According to r2SCAN, As1 Li1 Mn4 S3 (P3m1) has a crystallographic density D$_{x}$ of 3.62 g/cm3 and a cohesive energy of 3.85 eV/atom.
According to PBE, Be4 Cd1 S5 (I$\bar{4}$m2) has a crystallographic density D$_{x}$ of 3.13 g/cm3 and a cohesive energy of 4.03 eV/atom.
At the PBEsol level, B6 Ni21 Ru2 (Fm$\bar{3}$m) shows a crystallographic density D$_{x}$ of 8.97 g/cm3 and a DOS at the Fermi level of 0.98 per eV per atom.
At the r2SCAN level, Gd1 Pd2 Si1 (Pnma) shows a crystallographic density D$_{x}$ of 9.28 g/cm3, a signed distance to the hull of all other phases (positive above) of -17 meV atom⁻¹, a cohesive energy of 5.18 eV/atom and a DOS at the Fermi level of 0.40 per eV per atom.
According to r2SCAN+rVV10, Ba2 Cl6 Cr1 (P$\bar{1}$) has a crystallographic density D$_{x}$ of 3.63 g/cm3, a signed distance to the hull of all other phases (positive above) of 65 meV atom⁻¹ and a cohesive energy of 4.22 eV/atom.
According to r2SCAN+U, LiSrNiF6 (Pmmm) has a crystallographic density D$_{x}$ of 3.92 g/cm3 and a signed distance to the hull of all other phases (positive above) of 65 meV atom⁻¹.
According to r2SCAN, Hf1 Ir1 Zr1 (Pnma) has a crystallographic density D$_{x}$ of 12.65 g/cm3, a signed distance to the hull of all other phases (positive above) of -15 meV atom⁻¹, a cohesive energy of 7.20 eV/atom and a DOS at the Fermi level of 0.72 per eV per atom.
According to r2SCAN+rVV10, Sb2 Sn5 Te8 (P$\bar{3}$m1) has a crystallographic density D$_{x}$ of 6.42 g/cm3, a signed distance to the hull of all other phases (positive above) of 2 meV atom⁻¹ and a cohesive energy of 3.09 eV/atom.
At the r2SCAN level, Ba3Rh5In (P-3m1) shows a crystallographic density D$_{x}$ of 9.03 g/cm3, a signed distance to the hull of all other phases (positive above) of 5 meV atom⁻¹, a cohesive energy of 4.25 eV/atom and a DOS at the Fermi level of 0.36 per eV per atom.
At the PBE level, Fe3Al2Si4 (Cmcm) shows a crystallographic density D$_{x}$ of 4.93 g/cm3, a signed distance to the hull of all other phases (positive above) of 8 meV atom⁻¹, a cohesive energy of 4.85 eV/atom and a DOS at the Fermi level of 0.22 per eV per atom.
According to r2SCAN+rVV10, Ag1 Pd1 Te2 (P$\bar{3}$m1) has a crystallographic density D$_{x}$ of 8.45 g/cm3, a cohesive energy of 3.34 eV/atom and a DOS at the Fermi level of 0.55 per eV per atom.
At the r2SCAN level, Cd1 O4 Y2 (Fd$\bar{3}$m) shows a crystallographic density D$_{x}$ of 5.44 g/cm3, a signed distance to the hull of all other phases (positive above) of 82 meV atom⁻¹ and a cohesive energy of 6.00 eV/atom.